First-principles data

* CdSnTe2 (P3m1): r2SCAN+rVV10 with the gap of HSE06, with independent particles largest principal refractive index at 1550 nm 3.77
* tetragonal In2TeSe4 (I4/m): r2SCAN+rVV10 with the gap of HSE06, with independent particles largest principal refractive index at 1550 nm 3.31
* orthorhombic Li3ScTa2Ir3Ga2As (Imm2): r2SCAN with the gap of HSE06, with independent particles largest principal refractive index at 1550 nm 4.07
* LiAgSb2Se4 (P21/m): r2SCAN with the gap of HSE06, with independent particles largest principal refractive index at 1550 nm 3.45
* tetragonal AgCu2PSe4 (I-42m): r2SCAN with the gap of HSE06, with independent particles largest principal refractive index at 1550 nm 3.09
* zinc-blende InP (F-43m): r2SCAN with the gap of HSE06, with independent particles largest principal refractive index at 1550 nm 3.03